Computed values

r²SCAN run on Mg4SSe3 [Pmm2, orthorhombic] finished: mass density = 3.000 g/cc, average nearest-neighbour interatomic distance = 2.517 Å, lattice parameter a = 4.154 Å, unit-cell edge length b = 8.319 Å, unit-cell edge length c = 5.866 Å, Mg-site bond length averaged over the 4 nearest neighbours = 2.545 Å
MACE-MPA-0 (machine-learned potential) run on VTi2Si2C5 [P3m1, trigonal], on the lattice of NbTi2Si2C5 finished: bulk elastic modulus = 129 GPa